Formula & Symmetry & Case & measured & Theory & Remark & Result \\
\hline
InN$_{2}$P & P3m1, No. 156 & sheet, 3-layer stack & - & PBE+D3(BJ) & - & mean nearest-neighbor separation 1.812 Å; vertical height h between the lowest and highest atoms 18.11 Å; mean interlayer distance 7.190 Å \\
O$_{4}$TiV & Cmmm, No. 65 & neutral vacancy on the O sublattice (next to 2 Ti and 1 V), periodic cell with 24 atoms & - & RPBE & - & N(E) within ~0.4 eV of E$_{F}$ 0.458 states/eV per atom; spin polarisation of the electronic states near the Fermi level 91.62 %; net spin magnetisation per cell 5.998 μ_B; maximum site-projected spin moment 1.443 μ_B \\
(11$\bar{2}$0) BrClLi$_{2}$ surface & P3m1, No. 156 & film 12.0 angstroms in thickness & - & DFT (PBE) & doubtful: it includes the strain energy of another functional's geometry & γ$_{surf}$ 0.16 J/m² \\
PbS & P63mc & (10-10) surface, 10.7 Å film & - & DFT-LDA & doubtful: it includes the strain energy of another functional's geometry & γ$_{surf}$ 0.43 J/m² \\
(100) Hg$_{5}$Se$_{4}$Te surface & I$\bar{4}$m2, No. 119 & film 8.8 angstroms in thickness & - & r2SCAN meta-GGA & - & mean nearest-neighbor separation 2.627 Å; film thickness measured between the outermost atomic centers 7.397 Å; shortest nearest-neighbor distance 2.593 Å \\
(110) bcc V surface & - & film 8.4 angstroms in thickness & - & DFT (PBEsol) & - & N(E) within ~0.2 eV of E$_{F}$ 1.580 states/eV per atom \\
ScInAl2O6 & Cm & - & - & DFT (PBE) & - & theoretical E$_{gap}$ 3.21 eV \\
CN$_{5}$Zr$_{6}$ & P$\bar{3}$m1, No. 164 & neutral vacancy on the N sublattice (site 2 of 3), periodic cell with 36 atoms & - & r2SCAN meta-GGA & - & N(E) within ~0.4 eV of E$_{F}$ 0.308 states/eV per atom \\
(11$\bar{2}$0) C$_{2}$NbSi surface & P3m1, No. 156 & film 8.0 angstroms in thickness & - & optB88-vdW & - & N(E) within ~0.2 eV of E$_{F}$ 0.336 states/eV per atom \\
Cs$_{3}$K$_{9}$Se$_{8}$Zn$_{2}$ & Cm, No. 8 & - & - & DFT (PBE) & - & theoretical E$_{gap}$ 1.67 eV \\
FeI$_{2}$ & P$\bar{3}$m1, No. 164 & neutral H in an interstitial position, periodic cell with 27 atoms & - & r2SCAN meta-GGA & - & N(E) within ~0.4 eV of E$_{F}$ 0.732 states/eV per atom; spin polarisation of the electronic states near the Fermi level -99.88 %; net spin magnetisation per cell 35 μ_B; maximum site-projected spin moment 3.533 μ_B \\
(100) tetragonal O$_{2}$Zr surface & - & film 5.4 angstroms in thickness & O2Zr (tetragonal, P42/nmc): smallest direct gap = 5.87 eV (film, nanostructure, 5 nm layers in Al2O3 nanolaminate, Al2O3 absorption subtracted, optical transmission and reflection) & vdW-DF-cx & - & theoretical direct band gap 2.630 eV \\